Calculated properties

Co3InAl2 in P4/mmm, No. 123 | DFT-HSE06 | bulk modulus: 181 GPa
ScNiZn4 in P-6m2, No. 187 | DFT-PBEsol | bulk modulus: 114 GPa
KLiTe in P63/mmc, No. 194 | PET-OMAD-S (machine-learned potential) | bulk modulus: 17 GPa
BaSrMn2Sn2Sb2 in Amm2 | DFT-PBEsol | bulk modulus: 51 GPa
HfMoSi2C4 in P3m1, No. 156 | DFT-HSE06 | bulk modulus: 201 GPa
BaNb2F6 in P-31m, No. 162 | DFT-PBEsol | bulk modulus: 94 GPa
Y3AuAl3Si2 in P-62m, No. 189 | DFT-HSE06 | bulk modulus: 93 GPa
PbAgBi in P63mc | DFT-PBEsol | bulk modulus: 52 GPa
Ti2V2N3 in C2/m, No. 12 | DFT-PBEsol | bulk modulus: 238 GPa
ordered Sn0.25Ge0.75S0.5Se0.5 in R3m, No. 160 | DFT (LDA) | bulk modulus: 53 GPa
Ba3Sn2PbO9 in P-3m1, No. 164 | DFT-PBEsol | bulk modulus: 137 GPa
CsHgBiF6 in P3, No. 143 | DFT-PBEsol | bulk modulus: 58 GPa
YNi2Zn4 in I4/mmm | DFT-PBEsol | bulk modulus: 122 GPa
ordered Ga0.5Al0.5As0.5Sb0.5 in R3m, No. 160 | DFT-PBEsol | bulk modulus: 60 GPa
Ru4AlSn3 in Im-3m, No. 229 | PET-OMAD-S (machine-learned potential) | bulk modulus: 189 GPa
LaTeF in P4/nmm, No. 129 | DFT-PBEsol | bulk modulus: 76 GPa
Ge3C in C2/m, No. 12 | DFT-PBEsol | bulk modulus: 101 GPa
ordered Cd0.25Hg0.75Se0.75Te0.25 in R3m, No. 160 | PET-MAD-S 1.6 (machine-learned potential) | bulk modulus: 44 GPa
Na2MgZrTe4 in P2/m | SevenNet-l3i5 (machine-learned potential) | bulk modulus: 31 GPa
Ti2Si3 in P63/mmc, No. 194 | DFT-PBEsol | bulk modulus: 120 GPa
Sr4ZnO5 in I4/mmm | rigid-ion Morse (force field) | bulk modulus: 79 GPa
Rh3Ga in Pm-3m, No. 221 | MACE-MPA-0 (machine-learned potential) | bulk modulus: 225 GPa
SnZrI4Cl2 in P-1, No. 2 | PET-OMAD-S (machine-learned potential) | bulk modulus: 13 GPa
Cd3Zn4Te7 in R3m, No. 160 | DFT-PBEsol | bulk modulus: 45 GPa